Compound, Space group, Method, net magnetization [μB per atom]
InNp2F8, "C2/m, No. 12", r²SCAN, 0.6
CaCoIrP2, "I-4m2, No. 119", r²SCAN, 0.0
ordered Ti3Ga0.75Al0.25, "P4/mmm, No. 123", r²SCAN, 0.0
Ti2Ni3Al, "Cmmm, No. 65", r²SCAN, 0.0